Computed values

SiO₂/GaN(11̄00) interface, Ga atom (bonded to 3 N at 1.87 to 1.89 Å; 0.0 Å from the defect's centre; 1.0 Å into the GaN from the interface) at a Ga dangling bond (backed by three N) (charge +1; 1.0 Å into the GaN from the interface) in a stack / HSE06 (remark: one small model of the interface) / gallium partial atomic charge (IAO scheme, ground state): 0.97 e
amorphous GeSe₂ network, one HF molecule, at one cell's bottleneck, centred 2.47 Å from the nearest atom of the undisturbed glass, closest contact H to Se 2.36 Å / r2SCAN+rVV10 (remark: not checked against measurements; a learned potential made the glass; what the saddle joins is unconfirmed; the top is approximate, as no saddle converged) / Ea for permeation (highest transition state on the easiest route through the glass vs. the free gas): -0.05 eV / energy barrier for diffusion along the easiest path through the glass (highest point minus lowest-energy site): 0.51 eV / zero-point energy correction to the permeation barrier: 0.04 eV